1. HfZr3Ti4Ge4 (space group Amm2), -1.2% biaxial strain in the (010) plane: r2SCAN longest distance from Hf to its first shell of neighbours 2.809 Å, strain normal to the (010) plane 0.900 %
2. Hf2TiO5 (space group Cmc21), at 2 GPa: r2SCAN longest distance from Hf to its first shell of neighbours 2.224 Å, change in volume -1.254 %
3. orthorhombic Hf$_7$AlC$_2$N$_2$ (space group Pmm2), under 8 GPa: r2SCAN longest distance from Hf to its first shell of neighbours 2.345 Å, change in volume -3.784 %
4. orthorhombic ordered Hf$_{0.5}$Ti$_{0.5}$MoSi$_2$ (space group Pmm2): r2SCAN longest distance from Hf to its first shell of neighbours 3.183 Å
5. orthorhombic Ti$_{12}$HfIn$_3$ (space group Imm2), under 1.5 GPa: r2SCAN longest distance from Hf to its first shell of neighbours 2.967 Å, change in volume -1.302 %
6. ScAgHfS4 (space group Imma), -3% uniaxial strain along [010]: HSE06 longest distance from Hf to its first shell of neighbours 2.552 Å, mean transverse strain 0.984 %
7. monoclinic HfZr$_2$Pd$_4$As$_4$ (space group Pm), under uniaxial strain of +2.25% in the [001] direction: r2SCAN longest distance from Hf to its first shell of neighbours 3.236 Å, mean transverse strain -0.745 %
8. orthorhombic HfSn$_3$O$_8$ (space group Cmmm): PBEsol longest distance from Hf to its first shell of neighbours 2.072 Å
9. orthorhombic ordered Zr$_{0.75}$Hf$_{0.25}$O$_2$ (space group Pmm2): PBEsol longest distance from Hf to its first shell of neighbours 2.062 Å
10. orthorhombic HfNi$_2$Ru$_4$Zn (space group Amm2), biaxial ε$_∥$ = -0.75%, (001) plane: r2SCAN longest distance from Hf to its first shell of neighbours 2.755 Å, strain normal to the (001) plane 0.918 %
11. orthorhombic HfNb$_2$P (space group Cmcm), under 5 GPa: r2SCAN longest distance from Hf to its first shell of neighbours 3.473 Å, change in volume -2.578 %
12. triclinic ordered Hf$_3$Te$_{0.75}$S$_{0.25}$ (space group P1): r2SCAN longest distance from Hf to its first shell of neighbours 3.581 Å
13. orthorhombic CaPb$_2$Hf$_3$O$_9$ (space group Cmmm), under 4.5 GPa: r2SCAN longest distance from Hf to its first shell of neighbours 2.050 Å, change in volume -2.337 %
14. Hf2STe3 (space group C2/m), +2% biaxial strain in the (100) plane: r²SCAN+D3(BJ) (remark: doubtful: the result may have an error that comes from the set-up or the analysis) longest distance from Hf to its first shell of neighbours 2.930 Å
15. monoclinic Hf$_2$NbVO$_8$F$_2$ (space group Cm), under 2 GPa: r2SCAN (remark: doubtful: a label or description may not fit the structure that was computed) longest distance from Hf to its first shell of neighbours 2.293 Å
16. orthorhombic HfPtGe (space group Pnma), biaxial ε$_∥$ = +1.5%, (010) plane: r2SCAN longest distance from Hf to its first shell of neighbours 3.531 Å, strain normal to the (010) plane -1.476 %
17. m-HfO$_2$, biaxial ε$_∥$ = -2.25%, (001) plane: PBEsol longest distance from Hf to its first shell of neighbours 2.241 Å, strain normal to the (001) plane 2.274 %
18. monoclinic Sr$_3$Ca$_3$HfO$_8$ (space group C2/m), under uniaxial strain of +1% in the [001] direction: HSE06 longest distance from Hf to its first shell of neighbours 2.125 Å, mean transverse strain -0.224 %
19. orthorhombic Hf$_3$SiC (space group Cmcm), biaxial ε$_∥$ = -2.4%, (001) plane: r2SCAN longest distance from Hf to its first shell of neighbours 2.273 Å, strain normal to the (001) plane 1.599 %
20. orthorhombic Hf$_3$PbO (space group Cmcm): r2SCAN longest distance from Hf to its first shell of neighbours 2.404 Å
21. monoclinic TiHfZrTaSe$_8$ (space group Cm), under 4 GPa: r²SCAN+D3(BJ) longest distance from Hf to its first shell of neighbours 2.656 Å, change in volume -8.208 %
22. triclinic ordered Hf$_{0.5}$Ti$_{0.5}$Nb$_{0.5}$Ta$_{0.5}$C$_2$ (space group P$\bar{1}$), biaxial ε$_∥$ = -2.4%, (100) plane: r2SCAN longest distance from Hf to its first shell of neighbours 2.256 Å, strain normal to the (100) plane 1.368 %